Computed values

Q: What does r2SCAN give for GaAu4Mg5 [P4/mmm, no. 123] (remark: metallic, and in good metals electrons carry most of the heat)?
A: The bulk over shear modulus is 2.68, the longitudinal sound speed is 3.65 km/s, the transverse sound speed is 1.82 km/s, the mean sound speed is 2.05 km/s, the Debye temperature is 234 K and the minimum lattice thermal conductivity is 0.60 W/(m K).

Q: What does r2SCAN give for Pt3Ca2Sb [R-3m, no. 166]?
A: The interband ε2 (0.5 eV) is 105, the interband ε2 (0.75 eV) is 71, the interband ε2 (1 eV) is 37, the interband ε2 (1.25 eV) is 20, the interband ε2 (1.5 eV) is 13 and the interband ε2 (2 eV) is 11.

Q: What does r2SCAN+U shifted to the HSE06 gap give for CoCaSrF6 [P-31c, no. 163]?
A: The refractive index at 589 nm (across c) is 1.46 and the refractive index at 589 nm (along c) is 1.44.

Q: What does r2SCAN shifted to the HSE06 gap give for WCa2K2O6 [C2/m, no. 12]?
A: The refractive index at 589 nm (nearly perpendicular to the ab plane) is 1.83, the refractive index at 589 nm (at 6° from a) is 1.89 and the refractive index at 589 nm (along b) is 1.90.

Q: What does r2SCAN+rVV10 give for Bi2Sc2La2P [I4/mmm, no. 139]?
A: The mean Bader charge (La) is 1.33 e, the mean Bader charge (Sc) is 1.49 e, the mean Bader charge (Bi) is -1.77 e and the mean Bader charge (P) is -2.12 e.

Q: What does r2SCAN give for Y4PS3 [Pm-3m, no. 221]?
A: The energy of formation is -2.21 eV/atom.

Q: What does r2SCAN give for SrAg2Au [Cmcm]?
A: The resistivity times mean free path along worst axis is 32.7 ×10⁻¹⁶ Ω m².

Q: What does r2SCAN shifted to the HSE06 gap give for Au5LaS4 [P-1, no. 2]?
A: The refractive index at long wavelengths is 2.96, the electronic permittivity is 8.73, the refractive index at 589 nm is 3.59, the birefringence at long wavelengths is 0.169, the birefringence at 589 nm is 0.757 and the onset of direct absorption at 1 per μm is 1.78 eV.

Q: What does HSE06 give for Cs2Gd2SeS3 [P3m1]?
A: The computed least direct gap is 2.74 eV.

Task: estimate the r2SCAN result for BiLuSrBaO6 [Pc, no. 7].
Answer: quadrupole coupling size (Sr) 29.3 MHz, highest NQR line (Sr) 4.86 MHz, field gradient Vzz (Lu) 2.11 ×10²¹ V/m², field gradient's asymmetry (Lu) 0.37, quadrupole coupling size (Lu) 178 MHz and highest NQR line (Lu) 37.6 MHz

Q: What does r2SCAN+rVV10 give for Pu2AcCs3S6 [C2/m, no. 12]?
A: The electron density of states mass is 17 m_e, the effective density of conduction states at 300 K is 1.8e+21 per cm³, the distance to the next conduction band of its spin is 0.00 eV, the hole density of states mass is 21 m_e, the effective density of valence states at 300 K is 2.4e+21 per cm³ and the distance to the next valence band of its spin is 0.00 eV.

Q: What does r2SCAN give for Al2Ni9Hf [P4/mmm, no. 123]?
A: The interband ε2 (3 eV) is 13 and the interband ε2 (5 eV) is 8.6.

Task: estimate the r2SCAN+rVV10 result for CsHgAsSe3 [P21/c].
Answer: mean Bader charge (Cs) 0.82 e, mean Bader charge (Hg) 0.38 e, mean Bader charge (As) 0.48 e and mean Bader charge (Se) -0.56 e

Task: estimate the r2SCAN+rVV10 result for NiGd6Cl10 [P-1, no. 2].
Answer: field gradient Vzz (Ni) 1.80 ×10²¹ V/m², field gradient's asymmetry (Ni) 0.38, quadrupole coupling size (Ni) 7.06 MHz and highest NQR line (Ni) 3.62 MHz

Task: estimate the r2SCAN result for CoLu4B13 [P4/mnc, no. 128].
Answer: plasma frequency 2.63 eV, rms Fermi velocity 3.31 ×10⁵ m/s, resistivity times mean free path 25.8 ×10⁻¹⁶ Ω m², lowest plasma frequency 2.41 eV, highest plasma frequency 3.01 eV and resistivity times mean free path along best axis 21.1 ×10⁻¹⁶ Ω m²

Task: estimate the r2SCAN+rVV10 result for Ba3U2SnS9 [P-3m1].
Answer: net moment 0.00 μB/atom

Q: What does r2SCAN give for MgCuP2O7 [P-1, no. 2]?
A: The elastic constant (C44) is 40.4 GPa, the elastic constant (C55) is 27.0 GPa, the elastic constant (C66) is 64.3 GPa, the elastic constant (C14) is 10.4 GPa, the elastic constant (C15) is -10.0 GPa and the elastic constant (C16) is 4.4 GPa.

Q: What does r2SCAN shifted to the HSE06 gap give for sodium persulfate [P-1, no. 2]?
A: The refractive index at 589 nm (at 45° from a) is 1.52, the refractive index at 589 nm (at 9° from b) is 1.52 and the refractive index at 589 nm (at 28° from c) is 1.64.

Q: What does r2SCAN give for Ag2AcBS4 [I222, no. 23]?
A: The nearest neighbours (B–S) is 1.94 Å, the nearest neighbours (Ag–S) is 2.54 Å and the nearest neighbours (Ac–S) is 3.10 Å.

Task: estimate the r2SCAN result for Cd3Ag3Y2 [R3m, no. 160].
Answer: wavelength (dip in reflectance) 520 nm and reflectance (dip in reflectance) 39 %

Q: What does r2SCAN give for Ag6ScSi2 [P4/mmm, no. 123]?
A: The states at the Fermi level per eV per atom of its element (Sc 3d) is 0.77, the states at the Fermi level per eV per atom of its element (Ag 4d) is 0.054 and the states at the Fermi level per eV per atom of its element (Si 3p) is 0.32.

Q: What does r2SCAN+U+rVV10 give for VTiCsBr6 [C2, no. 5]?
A: The mean electron mass is 30.00 m_e.

Q: What does r2SCAN+rVV10 give for AgLi3Br4 [Pmn21, no. 31]?
A: The field gradient Vzz (Ag) is 0.20 ×10²¹ V/m² and the field gradient's asymmetry (Ag) is 0.66.

Q: What does r2SCAN give for Ce2PaO6 [P-3m1]?
A: The electrons per atom (filled shells, Pa 5f) is 1.5, the band centre from the Fermi level (filled shells, Pa 5f) is -4.16 eV, the electrons per atom (filled shells, O 2p) is 4.6 and the band centre from the Fermi level (filled shells, O 2p) is -4.29 eV.